Calculated properties

Calculations on BHOC(CF3)(CHC(CF3)(O)) adsorbed on the Cu(111) surface with rev-vdW-DF2 yield a max. C-C bond length (adsorbate) of 1.53 angstrom and a maximum C–F bond distance in the adsorbate of 1.36 angstrom.

Calculations on Ta((CH3)3CN)(CH3NCH2)(N(CH3)2)2 adsorbed on N-terminated ε-TaN(10-11) with rev-vdW-DF2 yield a max. C-C bond length (adsorbate) of 1.55 angstrom.

Calculations on AlH2(iPr-amd) adsorbed on Al-terminated θ-CuAl2(001) (iPr-amd: N,N'-diisopropylacetamidinate) with rev-vdW-DF2 yield a max. C-C bond length (adsorbate) of 1.53 angstrom, a maximum Al–N bond distance in the adsorbate of 2.01 angstrom, a maximum C–N bond distance in the adsorbate of 1.54 angstrom and an internal Al-H bond length of the adsorbate of 1.75 angstrom.

With rev-vdW-DF2, we obtain for surface-bound cyclo-CH(SiH3)CHCHCHCH on Si-terminated, (210)-oriented TiSi (unit cell with b < c < a) a max. C-C bond length (adsorbate) of 1.48 angstrom.

With rev-vdW-DF2, we obtain for the cyclic adsorbate cyclo[CH(CH2CH3)CH2CH2CH2CH2] on a Rh(111) slab a max. C-C bond length (adsorbate) of 1.55 angstrom and an internal C-H bond length of the adsorbate of 1.14 angstrom.

With rev-vdW-DF2, we obtain for Ti(N(CH3)2)2Cp adsorbed on N/Ti-terminated TiN(100) a max. C-C bond length (adsorbate) of 1.44 angstrom.

Calculations on Ni(iPr-dad)2 adsorbed on Ni/Si-terminated NiSi(111) precovered with 13.0 Si per nm² (1.54 nm² cell, iPr-dad: 1,4-diisopropyl-1,4-diazabutadiene) with rev-vdW-DF2 (remark: the search may have missed a lower arrangement of the layer) yield a max. C-C bond length (adsorbate) of 1.53 angstrom, a maximum Ni–N bond distance in the adsorbate of 1.92 angstrom and a maximum C–N bond distance in the adsorbate of 1.48 angstrom.

With rev-vdW-DF2, we obtain for Al(iPr-amd)Cl2* on the mixed Al/Co termination of CoAl(110) (iPr-amd: N,N'-diisopropylacetamidinate) (remark: the program warned about an electronic state) a max. C-C bond length (adsorbate) of 1.54 angstrom, an internal Al-N bond length of the adsorbate of 2.08 angstrom, a maximum C–N bond distance in the adsorbate of 1.51 angstrom and a maximum Al–Cl bond distance in the adsorbate of 2.31 angstrom.

With rev-vdW-DF2, we obtain for BHOC(CH3)(CHC(CH3)(O)) adsorbed on Ir(211) a max. C-C bond length (adsorbate) of 1.51 angstrom.

With rev-vdW-DF2, we obtain for adsorbed CH3CH2CH2CH3 on Co/Si-terminated CoSi(100) a max. C-C bond length (adsorbate) of 1.53 angstrom.

Calculations on CH3CH(CH3)CH2CH(CH3)CH3(ads) on Ru(10-11) with rev-vdW-DF2 yield a max. C-C bond length (adsorbate) of 1.54 angstrom.

With rev-vdW-DF2, we obtain for Mo(CH2CHCH2)Cp(CO)2 adsorbed on Mo(321) (remark: some starts fell apart, so it may be short-lived) a max. C-C bond length (adsorbate) of 1.47 angstrom and a maximum C–O bond distance in the adsorbate of 1.32 angstrom.

With rev-vdW-DF2, we obtain for Al(acac)I adsorbed on Al/Sc-terminated Al3Sc(111) (acac: acetylacetonate) (remark: some starts fell apart, so it may be short-lived) a max. C-C bond length (adsorbate) of 1.52 angstrom, a maximum C–O bond distance in the adsorbate of 1.47 angstrom and an internal Al-I bond length of the adsorbate of 2.61 angstrom.

With rev-vdW-DF2, we obtain for Ti(C2H5)CpCl2 adsorbed on Al-terminated γ-TiAl(110) a max. C-C bond length (adsorbate) of 1.53 angstrom and a maximum Ti–Cl bond distance in the adsorbate of 2.44 angstrom.

Calculations on Hf(NH3)CpCl adsorbed on Hf/N-terminated HfN(100) with rev-vdW-DF2 (remark: the program warned about an electronic state) yield a max. C-C bond length (adsorbate) of 1.47 angstrom, an internal Hf-Cl bond length of the adsorbate of 2.59 angstrom and an internal Hf-N bond length of the adsorbate of 2.42 angstrom.

With rev-vdW-DF2, we obtain for Ti(cyclo[CCHCHCHCHCH]) adsorbed on Si/Ti-terminated Ti5Si3(0001) (remark: the program warned about an electronic state) a max. C-C bond length (adsorbate) of 1.48 angstrom.